Simulation summary

La2Zn5Ga3 (space group P-4m2) / DFT-r2SCAN / lattice constant a: 4.301 Å / lattice constant c: 10.54 Å / density: 6.929 g/cm³ / mean distance to the nearest neighbour: 2.674 Å
Ta4PtCu3Al4 (space group Amm2), at 10 GPa / DFT-r2SCAN / lattice constant a: 7.979 Å / lattice constant b: 4.972 Å / lattice constant c: 8.481 Å / density: 12.02 g/cm³ / mean distance to the nearest neighbour: 2.544 Å / mean distance from the Pt site to its 12 nearest neighbours: 2.673 Å
ScCu2Ga4 (space group I4/mmm), at 8 GPa / DFT-PBEsol / lattice constant a: 6.467 Å / lattice constant c: 4.716 Å / density: 7.594 g/cm³ / mean distance to the nearest neighbour: 2.518 Å / mean distance from the Cu site to its 10 nearest neighbours: 2.564 Å
YTiF6 (space group Fm-3m) / DFT-r2SCAN / lattice constant a: 8.283 Å / density: 2.931 g/cm³ / mean distance to the nearest neighbour: 1.995 Å / shortest distance from F to its first shell of neighbours: 1.970 Å / longest distance from F to its first shell of neighbours: 2.172 Å